Q: What does r²SCAN give for a Ga atom (neighbours O at 1.84, 1.86, 1.88 and 2.19 Å; H at 2.05 Å; nearest metal Ga at 2.88 Å; 1.93 Å from the defect) at an O vacancy holding one H (charge 0; as H on metal; the missing O was bonded to 2 In and 2 Ga; nearest metals Ga at 1.9 Å, Ga at 2.1 Å, In at 2.2 Å, In at 2.6 Å and Ga at 3.4 Å) in amorphous indium-gallium oxide (2:1 In:Ga) (remark: not checked against measurements; a learned potential made the glass; it may ionize in a larger cell; this method's Ga and In couplings were 30 to 70% too small in two measured radicals; the isotropic part lacks core polarization; this form is never the stable one in HSE06)?
A: The isotropic hyperfine parameter for ⁶⁹Ga is 365 MHz, the ⁶⁹Ga principal HFCC (smallest in magnitude) is 346 MHz, the ⁶⁹Ga HFC tensor principal value of intermediate magnitude is 347 MHz and the ⁶⁹Ga hyperfine coupling Azz (largest-magnitude principal value) is 401 MHz.

Q: What does r²SCAN give for a Ga atom (neighbours O at 1.84, 1.88 and 1.91 Å; nearest metal Zn at 2.68 Å; 1.57 Å from the defect) with the most spin in its sphere at an O vacancy (charge +1; the missing O was bonded to 1 In, 1 Ga and 1 Zn; nearest metals Ga at 1.6 Å, Zn at 2.4 Å, In at 3.3 Å, Zn at 3.3 Å and Zn at 3.4 Å) in amorphous InGaZnO4 with a low mass density of 5.24 g cm⁻³ (remark: not checked against measurements; a learned potential made the glass; this method's Ga and In couplings were 30 to 70% too small in two measured radicals; the isotropic part lacks core polarization; this form is never the stable one in HSE06)?
A: The isotropic hyperfine parameter for ⁶⁹Ga is 2501 MHz, the ⁶⁹Ga principal HFCC (smallest in magnitude) is 2427 MHz, the ⁶⁹Ga HFC tensor principal value of intermediate magnitude is 2432 MHz and the ⁶⁹Ga hyperfine coupling Azz (largest-magnitude principal value) is 2645 MHz.

Task: estimate the LAK on r²SCAN geometries result for a Ga atom (neighbours O at 1.84, 1.85, 1.87 and 1.89 Å; nearest metal Ga at 2.93 Å; 4.32 Å from the defect) at an O vacancy (charge +1; the missing O was bonded to 3 Ga; nearest metals Ga at 1.7 Å, Ga at 2.1 Å, Ga at 2.4 Å, Ga at 3.2 Å and Ga at 3.4 Å) in amorphous Ga2O3 (remark: not checked against measurements; a learned potential made the glass; the isotropic part lacks core polarization; this form is never the stable one in HSE06).
Answer: isotropic hyperfine parameter for ⁶⁹Ga 55.0 MHz, ⁶⁹Ga principal HFCC (smallest in magnitude) 53.0 MHz, ⁶⁹Ga HFC tensor principal value of intermediate magnitude 53.4 MHz and ⁶⁹Ga hyperfine coupling Azz (largest-magnitude principal value) 58.6 MHz

Task: estimate the r²SCAN result for a Ga atom (neighbours O at 1.82, 1.83 and 1.84 Å; nearest metal Ga at 2.99 Å; 1.98 Å from the defect) with the most spin in its sphere at an O vacancy (charge +1; the missing O was bonded to 3 Ga; nearest metals Ga at 2.0 Å, Ga at 2.1 Å, Ga at 2.4 Å, Ga at 2.8 Å and Ga at 3.3 Å) in amorphous indium-gallium oxide (1:2 In:Ga) (remark: not checked against measurements; a learned potential made the glass; this method's Ga and In couplings were 30 to 70% too small in two measured radicals; the isotropic part lacks core polarization; this form is never the stable one in HSE06).
Answer: isotropic hyperfine parameter for ⁶⁹Ga 1519 MHz, ⁶⁹Ga principal HFCC (smallest in magnitude) 1461 MHz, ⁶⁹Ga HFC tensor principal value of intermediate magnitude 1464 MHz and ⁶⁹Ga hyperfine coupling Azz (largest-magnitude principal value) 1633 MHz

Q: What does r²SCAN give for a Ga atom (neighbours O at 1.82, 1.87 and 1.88 Å; nearest metal Zn at 2.92 Å; 1.76 Å from the defect) with the most spin in its sphere at an O vacancy (charge +1; the missing O was bonded to 3 In and 1 Ga; nearest metals Ga at 1.8 Å, In at 2.4 Å, In at 2.5 Å, In at 2.6 Å and Zn at 3.0 Å) in amorphous phase of In-Ga-Zn-O with 1:3:2 cation stoichiometry (remark: not checked against measurements; a learned potential made the glass; this method's Ga and In couplings were 30 to 70% too small in two measured radicals; the isotropic part lacks core polarization; this form is never the stable one in HSE06)?
A: The isotropic hyperfine parameter for ⁶⁹Ga is 1948 MHz, the ⁶⁹Ga principal HFCC (smallest in magnitude) is 1884 MHz, the ⁶⁹Ga HFC tensor principal value of intermediate magnitude is 1886 MHz and the ⁶⁹Ga hyperfine coupling Azz (largest-magnitude principal value) is 2074 MHz.

Task: estimate the LAK on r²SCAN geometries result for a Ga atom (neighbours O at 1.80, 1.83 and 1.93 Å; nearest metal Zn at 2.78 Å; 1.67 Å from the defect) with the most spin in its sphere at an O vacancy (charge +1; the missing O was bonded to 1 In, 1 Ga and 2 Zn; nearest metals Ga at 1.7 Å, Zn at 2.1 Å, Zn at 2.2 Å, In at 2.4 Å and Zn at 3.5 Å) in amorphous In-Ga-Zn oxide (In:Ga:Zn = 4:2:3) (remark: not checked against measurements; a learned potential made the glass; the isotropic part lacks core polarization; this form is never the stable one in HSE06).
Answer: isotropic hyperfine parameter for ⁶⁹Ga 1823 MHz, ⁶⁹Ga principal HFCC (smallest in magnitude) 1748 MHz, ⁶⁹Ga HFC tensor principal value of intermediate magnitude 1752 MHz and ⁶⁹Ga hyperfine coupling Azz (largest-magnitude principal value) 1968 MHz

Task: estimate the HSE06 on r²SCAN geometries result for a Ga atom (neighbours O at 1.80, 1.83, 1.89 and 1.93 Å; nearest metal Ga at 3.06 Å; 4.47 Å from the defect) at interstitial H (charge 0; as H on metal; nearest metals Ga at 2.2 Å, In at 2.8 Å, Ga at 2.8 Å, Ga at 3.0 Å and Ga at 3.1 Å) in amorphous indium-gallium oxide (1:5 In:Ga) (remark: a learned potential made the glass; the structure isn't a minimum in HSE06; this method's Ga and In couplings were 30 to 70% too small in two measured radicals; the isotropic part lacks core polarization; this form is never the stable one in HSE06).
Answer: isotropic hyperfine parameter for ⁶⁹Ga 13.9 MHz, ⁶⁹Ga principal HFCC (smallest in magnitude) 11.7 MHz, ⁶⁹Ga HFC tensor principal value of intermediate magnitude 11.9 MHz and ⁶⁹Ga hyperfine coupling Azz (largest-magnitude principal value) 18.2 MHz

Task: estimate the HSE06 on r²SCAN geometries result for a Ga atom (neighbours O at 1.78, 1.85, 1.89 and 1.89 Å; nearest metal Zn at 3.06 Å; 3.43 Å from the defect) at an O vacancy holding one H (charge 0; as H on metal; the missing O was bonded to 2 Ga and 2 Zn; nearest metals Zn at 1.8 Å, Zn at 2.2 Å, Ga at 2.7 Å, Ga at 3.1 Å and Ga at 3.4 Å) in amorphous phase of In-Ga-Zn-O with 1:3:6 cation stoichiometry (remark: not checked against measurements; a learned potential made the glass; this method's Ga and In couplings were 30 to 70% too small in two measured radicals; the isotropic part lacks core polarization; this form is never the stable one in HSE06).
Answer: isotropic hyperfine parameter for ⁶⁹Ga 46.9 MHz, ⁶⁹Ga principal HFCC (smallest in magnitude) 44.7 MHz, ⁶⁹Ga HFC tensor principal value of intermediate magnitude 45.2 MHz and ⁶⁹Ga hyperfine coupling Azz (largest-magnitude principal value) 50.8 MHz

Q: What does HSE06 on r²SCAN geometries give for a Ga atom (neighbours O at 1.79, 1.80 and 1.82 Å; nearest metal In at 2.96 Å; 1.85 Å from the defect) at an O vacancy (charge +1; the missing O was bonded to 2 In and 1 Ga; nearest metals Ga at 1.8 Å, In at 2.1 Å, In at 2.4 Å, In at 2.8 Å and Ga at 3.4 Å) in amorphous phase of In-Ga-Zn-O with 2:1:1 cation stoichiometry (remark: not checked against measurements; a learned potential made the glass; this method's Ga and In couplings were 30 to 70% too small in two measured radicals; the isotropic part lacks core polarization; this form is never the stable one in HSE06)?
A: The isotropic hyperfine parameter for ⁶⁹Ga is 279 MHz, the ⁶⁹Ga principal HFCC (smallest in magnitude) is 239 MHz, the ⁶⁹Ga HFC tensor principal value of intermediate magnitude is 242 MHz and the ⁶⁹Ga hyperfine coupling Azz (largest-magnitude principal value) is 356 MHz.

Q: What does r²SCAN give for a Ga atom (neighbours O at 1.82, 1.84, 1.86 and 2.20 Å; nearest metal Ga at 2.89 Å; 2.19 Å from the defect) at an O vacancy (charge +1; the missing O was bonded to 3 Ga; nearest metals Ga at 1.9 Å, Ga at 2.2 Å, Ga at 2.2 Å, Ga at 3.3 Å and In at 3.3 Å) in amorphous indium-gallium oxide (1:1 In:Ga) (remark: not checked against measurements; a learned potential made the glass; it may ionize in a larger cell; this method's Ga and In couplings were 30 to 70% too small in two measured radicals; the isotropic part lacks core polarization; this form is never the stable one in HSE06)?
A: The isotropic hyperfine parameter for ⁶⁹Ga is 205 MHz, the ⁶⁹Ga principal HFCC (smallest in magnitude) is 196 MHz, the ⁶⁹Ga HFC tensor principal value of intermediate magnitude is 196 MHz and the ⁶⁹Ga hyperfine coupling Azz (largest-magnitude principal value) is 222 MHz.

Q: What does r²SCAN give for a Ga atom (neighbours O at 1.84, 1.84, 1.86 and 1.88 Å; nearest metal Zn at 2.75 Å; 4.42 Å from the defect) at an O vacancy (charge +1; the missing O was bonded to 4 Zn; nearest metals Zn at 1.7 Å, Zn at 2.1 Å, Zn at 2.1 Å, Zn at 2.6 Å and Zn at 3.2 Å) in amorphous gallium-zinc oxide (1:2 Ga:Zn) (remark: not checked against measurements; a learned potential made the glass; this method's Ga and In couplings were 30 to 70% too small in two measured radicals; the isotropic part lacks core polarization; this form is never the stable one in HSE06)?
A: The isotropic hyperfine parameter for ⁶⁹Ga is 116 MHz, the ⁶⁹Ga principal HFCC (smallest in magnitude) is 112 MHz, the ⁶⁹Ga HFC tensor principal value of intermediate magnitude is 112 MHz and the ⁶⁹Ga hyperfine coupling Azz (largest-magnitude principal value) is 125 MHz.

Task: estimate the LAK on r²SCAN geometries result for a Ga atom (neighbours O at 1.80, 1.83 and 1.89 Å; nearest metal Ga at 2.74 Å; 1.8 Å from the defect) with the most spin in its sphere at an O vacancy holding one H (charge 0; as H on metal; the missing O was bonded to 3 Ga; nearest metals Ga at 1.6 Å, Ga at 1.8 Å, Ga at 2.0 Å, Ga at 3.5 Å and Ga at 3.5 Å) in amorphous Ga-Zn oxide (Ga:Zn = 5:1) (remark: not checked against measurements; a learned potential made the glass; the structure isn't a minimum in HSE06; the isotropic part lacks core polarization; this form is never the stable one in HSE06).
Answer: isotropic hyperfine parameter for ⁶⁹Ga 1515 MHz, ⁶⁹Ga principal HFCC (smallest in magnitude) 1439 MHz, ⁶⁹Ga HFC tensor principal value of intermediate magnitude 1443 MHz and ⁶⁹Ga hyperfine coupling Azz (largest-magnitude principal value) 1662 MHz

Task: estimate the r²SCAN result for a Ga atom (neighbours O at 1.87, 1.88, 1.91 and 1.93 Å; nearest metal In at 2.76 Å; 2.37 Å from the defect) at an O vacancy (charge +1; the missing O was bonded to 1 In, 2 Ga and 1 Zn; nearest metals In at 2.1 Å, Ga at 2.4 Å, Zn at 2.6 Å, Ga at 2.8 Å and Zn at 3.2 Å) in amorphous In-Ga-Zn oxide (In:Ga:Zn = 1:4:1) (remark: not checked against measurements; a learned potential made the glass; this method's Ga and In couplings were 30 to 70% too small in two measured radicals; the isotropic part lacks core polarization; this form is never the stable one in HSE06).
Answer: isotropic hyperfine parameter for ⁶⁹Ga 338 MHz, ⁶⁹Ga principal HFCC (smallest in magnitude) 313 MHz, ⁶⁹Ga HFC tensor principal value of intermediate magnitude 319 MHz and ⁶⁹Ga hyperfine coupling Azz (largest-magnitude principal value) 382 MHz

Q: What does HSE06 on r²SCAN geometries give for a Ga atom (neighbours O at 1.82, 1.85, 1.85 and 1.87 Å; nearest metal Ga at 3.03 Å; 2.55 Å from the defect) at interstitial H (charge 0; as H on metal; nearest metals Zn at 1.7 Å, Ga at 1.9 Å, Ga at 2.6 Å, Zn at 2.8 Å and Ga at 3.4 Å) in amorphous gallium-zinc oxide (2:1 Ga:Zn) (remark: a learned potential made the glass; the structure isn't a minimum in HSE06; this method's Ga and In couplings were 30 to 70% too small in two measured radicals; the isotropic part lacks core polarization; this form is never the stable one in HSE06)?
A: The isotropic hyperfine parameter for ⁶⁹Ga is -28.7 MHz, the ⁶⁹Ga principal HFCC (smallest in magnitude) is -28.0 MHz, the ⁶⁹Ga HFC tensor principal value of intermediate magnitude is -28.9 MHz and the ⁶⁹Ga hyperfine coupling Azz (largest-magnitude principal value) is -29.2 MHz.

Task: estimate the HSE06 on r²SCAN geometries result for a Ga atom (neighbours O at 1.87, 1.91, 1.92, 2.01 and 2.06 Å; nearest metal Ga at 3.11 Å; 3.82 Å from the defect) at interstitial H (charge 0; as H on metal; nearest metals Zn at 1.8 Å, Ga at 2.6 Å, Ga at 2.7 Å, Ga at 2.8 Å and Ga at 2.9 Å) in amorphous gallium-zinc oxide (1:1 Ga:Zn) (remark: a learned potential made the glass; this method's Ga and In couplings were 30 to 70% too small in two measured radicals; the isotropic part lacks core polarization; this form is never the stable one in HSE06).
Answer: isotropic hyperfine parameter for ⁶⁹Ga -13.4 MHz, ⁶⁹Ga principal HFCC (smallest in magnitude) -12.4 MHz, ⁶⁹Ga HFC tensor principal value of intermediate magnitude -13.8 MHz and ⁶⁹Ga hyperfine coupling Azz (largest-magnitude principal value) -14.0 MHz

Q: What does LAK on r²SCAN geometries give for a Ga atom (neighbours O at 1.84, 1.87 and 1.88 Å; nearest metal In at 3.03 Å; 1.68 Å from the defect) with the most spin in its sphere at an O vacancy (charge +1; the missing O was bonded to 2 Ga and 1 Zn; nearest metals Ga at 1.7 Å, Zn at 2.0 Å, Ga at 2.3 Å, Zn at 3.0 Å and In at 3.1 Å) in amorphous phase of In-Ga-Zn-O with 2:1:2 cation stoichiometry (remark: not checked against measurements; a learned potential made the glass; it may ionize in a larger cell; the isotropic part lacks core polarization; this form is never the stable one in HSE06)?
A: The isotropic hyperfine parameter for ⁶⁹Ga is 2219 MHz, the ⁶⁹Ga principal HFCC (smallest in magnitude) is 2150 MHz, the ⁶⁹Ga HFC tensor principal value of intermediate magnitude is 2153 MHz and the ⁶⁹Ga hyperfine coupling Azz (largest-magnitude principal value) is 2355 MHz.

Task: estimate the HSE06 on r²SCAN geometries result for a Ga atom (neighbours O at 1.80, 1.85 and 1.87 Å; nearest metal Zn at 2.78 Å; 1.67 Å from the defect) with the most spin in its sphere at an O vacancy (charge +1; the missing O was bonded to 2 In and 1 Ga; nearest metals Ga at 1.7 Å, In at 2.2 Å, In at 2.4 Å, Ga at 3.2 Å and Zn at 3.4 Å) in amorphous phase of In-Ga-Zn-O with 3:1:2 cation stoichiometry (remark: not checked against measurements; a learned potential made the glass; it may ionize in a larger cell; this method's Ga and In couplings were 30 to 70% too small in two measured radicals; the isotropic part lacks core polarization; this form is never the stable one in HSE06).
Answer: isotropic hyperfine parameter for ⁶⁹Ga 1227 MHz, ⁶⁹Ga principal HFCC (smallest in magnitude) 1165 MHz, ⁶⁹Ga HFC tensor principal value of intermediate magnitude 1169 MHz and ⁶⁹Ga hyperfine coupling Azz (largest-magnitude principal value) 1346 MHz

Task: estimate the r²SCAN result for a Ga atom (neighbours O at 1.81, 1.85 and 1.91 Å; nearest metal In at 3.09 Å; 2.0 Å from the defect) with the most spin in its sphere at an O vacancy (charge +1; the missing O was bonded to 2 In and 1 Ga; nearest metals Ga at 2.0 Å, In at 2.3 Å, In at 2.7 Å, Zn at 3.6 Å and Ga at 3.8 Å) in amorphous phase of In-Ga-Zn-O with 10:1:1 cation stoichiometry (remark: not checked against measurements; a learned potential made the glass; this method's Ga and In couplings were 30 to 70% too small in two measured radicals; the isotropic part lacks core polarization; this form is never the stable one in HSE06).
Answer: isotropic hyperfine parameter for ⁶⁹Ga 1755 MHz, ⁶⁹Ga principal HFCC (smallest in magnitude) 1692 MHz, ⁶⁹Ga HFC tensor principal value of intermediate magnitude 1695 MHz and ⁶⁹Ga hyperfine coupling Azz (largest-magnitude principal value) 1878 MHz